Computed values

crystal, symmetry, functional, remark, result, measured
Eu2HfO5, "Cc, monoclinic", r²SCAN, -, largest atomic moment 5.96 μB; magnetisation 1.23 T; lead of parallel spins over the best other order 3 meV per magnetic atom, -
ZrOs2Si2, I4/mmm, r²SCAN, -, energy of formation -0.66 eV per atom, -
CrB-type SrSi, -, r²SCAN, -, density 3.47 g/cm³; energy above competing phases -50 meV/atom; cohesive energy 3.78 eV/atom; states at Fermi level 0.28 per eV per atom, "density 3.39 g/cm³ (CrB type (CaSi isotype), single crystal)"
rock-salt PrN, Fm-3m, r²SCAN, 4f moments left out, net moment 0.00 μB per atom, -